formula & system & method & remark & result \\
\hline
amorphous InGaO_x (In/Ga = 2/1) & Ga atom (with a share of the trapped electrons; neighbours O at 1.93, 1.94, 2.02 and 2.04 Å; nearest metal In at 2.80 Å; 3.29 Å from the defect) at interstitial H (charge -1; as a hydroxyl; nearest metals Ga at 2.5 Å, In at 2.7 Å, In at 2.8 Å, In at 3.0 Å and In at 3.1 Å) & r²SCAN & such values missed their lab check; a learned potential made the glass; it may ionize in a larger cell; metals trap two of the electrons, and in HSE06 such forms are almost never as stable as charge +1; includes a lasting rearrangement of the glass; the sign means little, as η is near 1 & ⁷¹Ga C_Q -9.9 MHz; asymmetry parameter of the nuclear quadrupole interaction 0.75 \\
amorphous InGaO_x (In/Ga = 1/1) & Ga atom (bonded to 5 O at 1.87 to 2.05 Å), defect-free, quenched sample 6 & r²SCAN & such values missed their lab check; a learned potential made the glass & ⁷¹Ga C_Q 17.4 MHz; asymmetry parameter of the nuclear quadrupole interaction 0.58 \\
amorphous GaZnO_x (Ga/Zn = 2/1) & Ga atom (bonded to 4 O; 3.02 Å from the defect) at an O vacancy holding one H (charge +1; as H on metal; the missing O was bonded to 3 Ga; nearest metals Ga at 1.7 Å, Ga at 2.1 Å, Ga at 3.0 Å, Ga at 3.0 Å and Zn at 3.1 Å) & r²SCAN & such values missed their lab check; a learned potential made the glass & ⁷¹Ga C_Q -13.7 MHz; asymmetry parameter of the nuclear quadrupole interaction 0.18 \\
amorphous InGaO_x (In/Ga = 1/5) & Ga atom (bonded to 4 O; 2.98 Å from the defect) at an O vacancy with two H 4.0 and 5.8 Å away (charge +2; as one H on metal and a hydroxyl; the missing O was bonded to 3 Ga; the metals nearest to the vacant site are Ga at 2.1 Å, Ga at 2.2 Å, Ga at 2.6 Å, Ga at 2.8 Å and Ga at 3.0 Å) & LAK on r2SCAN geometries & such values missed their lab check; a learned potential made the glass; includes a lasting rearrangement of the glass; the sign means little, as η is near 1 & ⁷¹Ga C_Q -18.8 MHz \\
amorphous phase of In-Ga-Zn-O with 3:2:1 cation stoichiometry & Ga atom (with a share of the trapped electrons; neighbours O at 1.86, 1.89 and 1.92 Å; nearest metal In at 2.62 Å; 2.09 Å from the defect) at an O vacancy holding one H (charge -1; as H on metal; the missing O was bonded to 2 In, 1 Ga and 1 Zn; nearest metals Ga at 2.1 Å, In at 2.1 Å, Zn at 2.5 Å, In at 2.5 Å and In at 3.6 Å) & HSE06 on r2SCAN geometries & such values missed their lab check; a learned potential made the glass; metals trap two of the electrons, and in HSE06 such forms are almost never as stable as charge +1; includes a lasting rearrangement of the glass & ⁷¹Ga C_Q 38.2 MHz; asymmetry parameter of the nuclear quadrupole interaction 0.15 \\
Ga2O3 in the amorphous phase & Ga atom (bonded to 5 O; 2.94 Å from the defect) at an O vacancy with one H 2.3 Å away (charge -1; as H on metal; the missing O was bonded to 3 Ga; the metals nearest to the vacant site are Ga at 1.0 Å, Ga at 1.7 Å, Ga at 3.0 Å, Ga at 3.5 Å and Ga at 3.6 Å) & HSE06 on r2SCAN geometries & such values missed their lab check; a learned potential made the glass; metals trap two of the electrons; includes a lasting rearrangement of the glass & ⁷¹Ga C_Q -8.7 MHz \\
amorphous GaZnO_x (Ga/Zn = 5/1) & Ga atom (with a share of the trapped electrons; neighbours O at 1.92, 1.93 and 1.99 Å; nearest metal Ga at 2.53 Å; 1.47 Å from the defect) at an O vacancy (charge 0; the missing O was bonded to 3 Ga; nearest metals Ga at 1.5 Å, Ga at 1.6 Å, Ga at 2.3 Å, Ga at 3.4 Å and Ga at 3.4 Å) & HSE06 on r2SCAN geometries & such values missed their lab check; a learned potential made the glass & ⁷¹Ga C_Q 27.6 MHz; asymmetry parameter of the nuclear quadrupole interaction 0.78 \\
amorphous phase of InGaZnO4 (3 K/ps quench) & Ga atom (bonded to 4 O; 3.69 Å from the defect) at an O vacancy holding one H (charge -1; as H on metal; the missing O was bonded to 1 In, 1 Ga and 1 Zn; nearest metals Zn at 1.7 Å, In at 2.0 Å, Ga at 2.6 Å, Ga at 3.4 Å and Ga at 3.6 Å) & LAK on r2SCAN geometries & such values missed their lab check; a learned potential made the glass; metals trap two of the electrons, and in HSE06 such forms are almost never as stable as charge +1 & ⁷¹Ga C_Q 14.3 MHz \\
amorphous Ga-Zn oxide (Ga:Zn = 1:2) & Ga atom (bonded to 4 O at 1.82 to 1.86 Å) (the higher in coupling of 2 such), defect-free, quenched sample 7 & HSE06 on r2SCAN geometries & such values missed their lab check; a learned potential made the glass & ⁷¹Ga C_Q 11.4 MHz \\
amorphous phase of In-Ga-Zn-O with 1:3:6 cation stoichiometry & Ga atom (bonded to 4 O at 1.82 to 1.90 Å), defect-free, quenched sample 7 & HSE06 on r2SCAN geometries & such values missed their lab check; a learned potential made the glass & ⁷¹Ga C_Q 18.8 MHz \\
amorphous In-Ga-Zn oxide (In:Ga:Zn = 1:4:1) & Ga atom (bonded to 4 O; 3.88 Å from the defect) at interstitial H (charge -1; as H on metal; nearest metals In at 1.9 Å, In at 2.1 Å, Ga at 2.8 Å, In at 3.0 Å and Ga at 3.0 Å) & LAK on r2SCAN geometries & such values missed their lab check; a learned potential made the glass; usually not the lowest form at this charge & ⁷¹Ga C_Q 24.3 MHz \\
amorphous phase of In-Ga-Zn-O with 2:1:3 cation stoichiometry & Ga atom (bonded to 5 O; 3.45 Å from the defect) at an O vacancy with one H 3.7 Å away (charge +1; as H on metal; the missing O was bonded to 3 In and 2 Zn; the metals nearest to the vacant site are Zn at 2.2 Å, In at 2.2 Å, In at 2.3 Å, In at 2.5 Å and Zn at 2.5 Å) & LAK on r2SCAN geometries & such values missed their lab check; a learned potential made the glass & ⁷¹Ga C_Q -20.4 MHz \\